Simulation summary

1. unsupported 8-cation-layer (011) slab cleaved from ferroelectric o-Hf0.5Zr0.5O2 (Pca21), polar axis c, Hf and Zr in alternate planes, with 3 H2O taken up on each face and 1 × (H⁺ taken off on the positive face and H⁺ added on the negative face) per 37 Å² cell: r2SCAN+rVV10 (remark: not checked against measurements) average length of the bond from H2O to its 1 coordinating metal ion at the positive polar termination 2.16 angstrom, Bader charge averaged over H2O species bonded to 1 cation at the surface with positive bound charge 0.01 e
2. unsupported 2-cation-layer (001) slab cleaved from ferroelectric o-ZrO2 (Pca21), polar axis c, with 2 H2O taken up on each face and 1 × (H⁺ taken off on the positive face and H⁺ added on the negative face) per 27 Å² cell: r2SCAN+rVV10 (remark: not checked against measurements) ⟨d(M–H2O)⟩ for H2O bound to 1 cation on the P− face 2.29 angstrom, mean q_Bader of H2O bound to 1 cation (P− surface) -0.02 e
3. slab model of the monoclinic HfO2 (111) surface (P21/c, free-standing, 5 cation layers), with 4 HF taken up on each face per 49 Å² cell: r2SCAN+rVV10 (remark: not checked against measurements) avg. M–H2O bond length (surface H2O, bound to 1 cation) 2.17 angstrom, average Bader charge on surface H2O species coordinated to 1 metal atom 0.06 e